Computed values

Task: estimate the PBEsol ΔSCF on r2SCAN+rVV10 geometries result for a Pt atom (bonded to 7 C) of intact adsorbed Pt(MeCp)Me3 on clean Co(0001) surface (adsorbed at a surface density of 1.19 × 10¹⁴ per cm²) (remark: not checked against measurements; at best metastable, as a reacted form is lower; a charge-transfer final state, so the main line may lie higher; less sure for a transition metal in a compound).
Answer: core-level Pt 4f7/2 binding-energy shift (relative to Pt bonded to 8 C in gaseous Pt(MeCp)Me3, after adding the adsorbate-free surface's work function) -0.51 eV